* the reaction CHCHO* → C2H2* + O* on Mo(321): rev-vdW-DF2 (remark: not checked against measurements) reaction energy with each species adsorbed separately -1.83 eV
* loss of one I atom from adsorbed SiI2OCH3 to the surface, forming SiIOCH3* and I*, on Si-terminated NbSi2(10-12): optB88-vdW//rev-vdW-DF2 (remark: not checked against measurements; the surface itself rearranges) reaction energy with each species adsorbed separately -0.38 eV
* reaction Cu(iPr-amd)* → Cu* + iPr-amd* on Al-terminated θ-CuAl2(001), iPr-amd: N,N'-diisopropylacetamidinate: r²SCAN+rVV10//rev-vdW-DF2 (remark: this method puts whole depositions too far uphill; the surface itself rearranges) reaction energy with each species adsorbed separately -0.16 eV
* a-Si3N4 with 4.3 NH2/nm² and 4.3 NH/nm², etch step (*N)2(*NH)Si(NH2) + HF(g) + HF(g) → (*N)(*NH)SiF(NH2) + *NH + HF(g) (HF breaking the Si-N back bond (to *N), with a second HF as the proton's relay), four-coordinate Si site, Si-N = 1.71/1.71/1.81/1.85 Å in the initial state, 1.81 Å bond dissociates, 1.16 nm² periodic cell: HSE06-D3(BJ)//r²SCAN+rVV10 (remark: not checked against measurements; its edge-sharing tetrahedra may be unusually reactive; one patch of a glass that a learned potential made; one site of one small amorphous model; the surface is metastable, as it has a lower form) overall reaction energy (isolated reactants to isolated products) -1.19 eV, reaction energy from separated reactants to adsorbed products -1.72 eV